When ordered In0.5Al0.5As0.5Sb0.5 (space group Pmm2, no. 25) (-1.2% uniaxial strain along [010]) is calculated with DFT-LDA (remark: doubtful: the gap is so narrow that the bands may be crossed or inverted), the computed electronic band gap is 0.05 eV.

We ran DFT (PBEsol) on LaCu2Zn2B (space group P4/mmm) and found that its elastic constant C33 is 173.7 GPa, its elastic constant C44 is 60.16 GPa, its direction-averaged Drude plasma frequency is 3.838 eV, its ab-plane unscreened plasma frequency is 4.237 eV, its product of resistivity and electron mean free path, averaged over directions is 14.40 10⁻¹⁶ Ω m² and its in-plane ρλ product is 12.12 10⁻¹⁶ Ω m².

We ran LC-ωPBE on Ca2InIO6 (space group R3) and found that its lowest zone-center optical phonon frequency (negative if imaginary) is 91.83 1/cm.

When the thallium indium iodide TlIn4I5 (space group Immm, no. 71) is calculated with DFT (PBEsol), the volume is 39.7 Å^3/atom.

We ran DFT (PBEsol) on delafossite YCuO2 (space group R-3m, no. 166) (remark: without LO-TO splitting) and found that its highest-frequency Γ mode without LO–TO splitting is 675 1/cm.

We ran r2SCAN meta-GGA on CaInAl (space group P-62m) (remark: doubtful) and found that its D(E) averaged from about 0.2 eV below to about 0.2 eV above E_F is 0.363 states/eV per atom.

We ran r2SCAN meta-GGA on the lutetium scandium boride Lu3ScB8 (space group P6/mmm, no. 191) (+2% biaxial strain in the (11-20) plane, other dimensions held) and found that its mean NN distance is 2.109 angstrom, its distance from boron to the closest atom in its first coordination shell is 1.836 angstrom and its distance from B to its farthest first-shell neighbor is 1.926 angstrom.

We ran rev-vdW-DF2 on K2NiF4-type dicalcium silicate (remark: without LO-TO splitting) and found that its highest-frequency Γ mode without LO–TO splitting is 745 1/cm.

When AlB2N3 (space group P63mc) (at 8 GPa) is calculated with DD-r2SCANH, the computed smallest valence-to-conduction band gap at the same k-point is 7.452 eV.

When the yttrium titanium selenide YTiSe (space group P4/nmm, no. 129) is calculated with HSE06 hybrid DFT (remark: without LO-TO splitting), the highest-frequency Γ mode without LO–TO splitting is 269 1/cm.

When W3MoC4 (space group Cmm2) is calculated with rVV10, the D(E) averaged from about 0.2 eV below to about 0.2 eV above E_F is 0.172 states/eV per atom.

We ran HSE06 hybrid DFT on ordered Nb0.5Ta0.5Al5 (space group P312, no. 149) and found that its formation energy is -0.23 eV atom⁻¹.

We ran mBEEF on BaRh3B2 (space group P6/mmm) (+1% biaxial strain in the (0001) plane) and found that its volume is 14.1 Å^3/atom.

When V5Cr3 (space group R32) is calculated with r2SCAN meta-GGA, the formation energy is 0.15 eV atom⁻¹.

When wurtzite-derived Mg2SbN3 (space group Cmc21, no. 36) (-1.6% uniaxial strain along [001]) is calculated with r2SCAN meta-GGA, the distance from N to its farthest first-shell neighbor is 2.159 angstrom and the average lateral strain is 0.436 %.

We ran PET-MAD-S 1.6 (machine-learned potential) on ordered Mg0.25Zn0.75Se (space group P-43m, no. 215) (remark: without LO-TO splitting) and found that its highest-frequency Γ mode without LO–TO splitting is 303 1/cm.

When the tin tantalum niobium oxide Sn2TaNbO7 (space group Cm, no. 8) (+3% uniaxial strain along [001]) is calculated with r2SCAN meta-GGA, the average lateral strain is -0.842 %.

When Ca4Bi6O13 (space group Amm2) (at 5 GPa) is calculated with MACE-MPA-0+D3(BJ) (machine-learned potential), the lowest zone-center optical phonon frequency (negative if imaginary) is 57.86 1/cm.

When W2MoS5Se (space group Cm, no. 8) is calculated with HISS, the computed smallest valence-to-conduction band gap at the same k-point is 2.214 eV.

We ran r2SCAN meta-GGA on the cesium cadmium tin telluride Cs2Cd2SnTe4 (space group C2/m, no. 12) (-3% uniaxial strain along [100], other dimensions held) and found that its computed electronic band gap is 1.28 eV.

We ran SevenNet-l3i5 (machine-learned potential) on Ca2RuZn6 intermetallic (space group P-3m1, no. 164) and found that its volume is 18.5 Å^3/atom.

We ran PET-MAD-S 1.6 (machine-learned potential) on HfNbV2C4 (space group Cmmm) and found that its formation energy is -0.65 eV atom⁻¹.

When CdIn2Te2Se2 (space group C2, no. 5) is calculated with r2SCAN+D3(BJ), the conduction-band effective mass is 0.14 m₀.

We ran DFT (PBEsol) on ordered Ba3In2As0.5P3.5 (space group P1, no. 1) and found that its longitudinal sound velocity v_l (polycrystalline) is 3.869 km/s, its polycrystalline transverse sound velocity is 2.133 km/s and its θ_D from the mean sound velocity is 229.1 K.

We ran DFT-LDA on the titanium zirconium carbide TiZrC (space group P3m1, no. 156) and found that its D(E) averaged from about 0.2 eV below to about 0.2 eV above E_F is 0.672 states/eV per atom and its average Fermi velocity is 2.684 10⁵ m/s.

We ran TM on ScRhAu2 intermetallic (space group P4/mmm, no. 123) and found that its volume is 16.4 Å^3/atom.

When BeAg2GeTe3Se (space group P1) (-1.5% biaxial strain in the (001) plane) is calculated with PET-OMAD-S (machine-learned potential), the lowest zone-center optical phonon frequency (negative if imaginary) is 27.35 1/cm.

When WRu2In intermetallic (space group P4/mmm, no. 123) is calculated with DFT (PBEsol), the formation energy is 0.02 eV atom⁻¹.

We ran r2SCAN meta-GGA on the lanthanum scandium tantalum oxide LaScTa2O8 (space group C2, no. 5) (-2% biaxial strain in the (100) plane) and found that its strain energy is 9.860 meV per atom and its avg. in-plane stress (+ = tension) is -6.607 GPa.

We ran r2SCAN meta-GGA on the iridium palladium silicide Ir2PdSi2 (space group P4/mbm, no. 127) (on the lattice of Co2PdSi2) and found that its D(E) averaged from about 0.2 eV below to about 0.2 eV above E_F is 0.262 states/eV per atom.

We ran rVV10 on ordered Ti0.5Hf0.5S0.5Se1.5 (space group P3m1, no. 156) (at 1 GPa) and found that its D(E) averaged from about 0.2 eV below to about 0.2 eV above E_F is 0.179 states/eV per atom.

We ran SCAN on the strontium silver oxide SrAgO2 (space group P4/mmm, no. 123) and found that its computed electronic band gap is 0.00 eV.